First-principles data

* o-hafnium oxide (Pca2_1), aluminum-tantalum pair (Al(Hf)–Ta(Hf)), charge +1, spin 1/2, about C1 symmetry, nucleus: O with 3 Hf at 2.02 to 2.22 Å, 2.68 Å from the atom with the most spin: r2SCAN on HSE06 geometries (remark: the electron may be partly the host's own) ¹⁷O NQCC 1.78 MHz, N↑ − N↓ in the atom's Voronoi cell 0.066 electrons
* α-alumina (R-3c), interstitial ruthenium, charge 0, spin 1, about S6 symmetry, nucleus: O with 4 Al at 1.86 to 1.98 Å, 4.68 Å from the atom with the most spin, mean of 6 alike: r2SCAN on HSE06 geometries (remark: the ground state is unsure) ¹⁷O NQCC 2.23 MHz, N↑ − N↓ in the atom's Voronoi cell 0.003 electrons
* zircon-type hafnium silicate, yttrium-vacancy pair (Y(Hf)–Va(O)), charge 0, spin 1/2, about Cs symmetry, nucleus: O with 1 Si at 1.62 Å and 2 Hf at 2.22 to 2.24 Å, 1.62 Å from the atom with the most spin: r2SCAN on HSE06 geometries (remark: this charge is never the stable one) ¹⁷O NQCC 3.46 MHz, N↑ − N↓ in the atom's Voronoi cell 0.088 electrons
* monoclinic ZrO2 (P21/c), Cl on O's site next to Ta on Zr's site, charge -1, spin 1/2, on the O site with 3 Zr at a mean 2.09 Å, about C1 symmetry, nucleus: O with 3 Zr at 2.08 to 2.27 Å and 1 Ta at 2.16 Å, 2.16 Å from the atom with the most spin: r2SCAN on HSE06 geometries (remark: this charge is never the stable one) ¹⁷O NQCC -1.88 MHz, N↑ − N↓ in the atom's Voronoi cell 0.041 electrons
* rocksalt magnesium oxide, scandium substitutional on magnesium, charge 0, spin 1/2, about D4h symmetry, nucleus: O with 5 Mg at 2.08 to 2.13 Å and 1 Sc at 2.14 Å, 2.14 Å from the atom with the most spin, mean of 2 alike: r2SCAN on HSE06 geometries (remark: a mean over unlike nuclei or directions; another electronic state than HSE06's; not a gapped ground state in this method) ¹⁷O NQCC 0.61 MHz, N↑ − N↓ in the atom's Voronoi cell 0.036 electrons
* beta-gallium oxide, iron-germanium pair (Fe(Ga)–Ge(Ga)), charge 0, spin 2, on the Ga site with 4 O at a mean 1.84 Å and the Ga site with 6 O at a mean 2.00 Å, about C1 symmetry, nucleus: O with 3 Ga at 1.85 to 2.06 Å and 1 Fe at 2.09 Å, 2.09 Å from the atom with the most spin, mean of 2 alike: DFT-HSE06 (remark: the sign means little, as η is near 1) ¹⁷O NQCC 3.27 MHz, η 1
* α-quartz GeO2 (P3121), Hf on Ge's site next to Hf on Ge's site, charge +1, spin 1/2, about C1 symmetry, nucleus: O with 1 Ge at 1.74 Å and 1 Hf at 1.94 Å, 2.54 Å from the atom with the most spin: r2SCAN on HSE06 geometries (remark: a lower, rearranged state exists) ¹⁷O NQCC -4.30 MHz, N↑ − N↓ in the atom's Voronoi cell 0.126 electrons
* C-type yttrium oxide, zirconium-zirconium pair (Zr(Y)–Zr(Y)), charge -1, spin 1/2, on the Y site with 6 O at a mean 2.28 Å and the Y site with 6 O at a mean 2.28 Å, about C1 symmetry, nucleus: O with 4 Y at 2.24 to 2.34 Å, 4.05 Å from the atom with the most spin: r2SCAN on HSE06 geometries ¹⁷O NQCC -0.84 MHz, N↑ − N↓ in the atom's Voronoi cell 0.042 electrons